Compound  System  Method  Average Born effective charge of Zn perpendicular to the c axis [e]  Mean Z*<sub>zz</sub> of Zn (z ∥ c) [e]  Average Born effective charge of Ca perpendicular to the c axis [e]  Mean Z*<sub>zz</sub> of Ca (z ∥ c) [e]  Average Born effective charge of S perpendicular to the c axis [e]  Mean Z*<sub>zz</sub> of S (z ∥ c) [e]
ZnS (wurtzite), Ca content 4.17% of cation sites  zero external stress, random alloy modelled by one Zn<sub>46</sub>Ca<sub>2</sub>S<sub>48</sub> SQS  r2SCAN+rVV10  1.93  2.02  2.15  2.32  -1.94  -2.03